formula & space group & case & theory & remark & result \\
\hline
alpha-quartz silica & - & point defect Hf_i, in the lowest form on its migration path & GGA-PBEsol & depends on the cell's size; a rival form or path lies close; not checked against measurements & V_rel (q = +4, EF = VBM) -29.9 Å3; relaxation volume of the defect with charge +4, electron chemical potential at the CBM 20.1 Å3 \\
Ru2Si & Pnma & Cl on Ru's site, the 4c Ru site whose nearest neighbor is Si at 2.44 Å & r²SCAN & - & relaxation volume V_rel calculated with a supercell of 192 lattice sites 6.9 Å3; shortest defect–Ru distance 2.36 Å; displacement of the Cl defect atom from its site center 0.63 Å; net atomic charge of the Cl defect atom from Bader analysis -0.57 e \\
wurtzite AlN & P63mc & Sn on Al's site next to a vacancy of Al, in the lowest form on its migration path & r²SCAN & a rival form or path lies close; not checked against measurements & V_rel (q = -2, EF = VBM) 12.1 Å3; relaxation volume of the defect with charge -2, electron chemical potential at the CBM -1.4 Å3 \\
CsCl-type ruthenium aluminide & - & point defect Mg_Al & GGA-PBEsol & not checked against measurements & relaxation volume 2.9 Å3; formation energy sensitivity to equibiaxial tensile strain in the (001) plane, ∂E_form/∂ε -41 meV/%; strain derivative of the defect formation energy under uniaxial tension along [100] -14 meV/% \\